We ran LAK on r2SCAN geometries on interstitial H (charge 0; as H on metal; nearest metals In at 2.0 Å, Ga at 2.1 Å, Ga at 2.7 Å, Ga at 2.7 Å and In at 2.8 Å) in non-crystalline InGaZnO4 formed by cooling at 3 kelvin per picosecond (remark: not checked against measurements; a learned potential made the glass; the structure isn't a minimum in HSE06; this form is never the stable one in HSE06) and found that its standard deviation of the full EPR spectrum due to In, Ga and H hyperfine splittings is 28.7 mT, its root-mean-square width of the entire electron spin resonance spectrum arising from indium, gallium and hydrogen hyperfine interactions (neglecting the nucleus that broadens it most) is 20.3 mT and its spin-density participation ratio normalised to a cell of about 170 atoms is 0.033.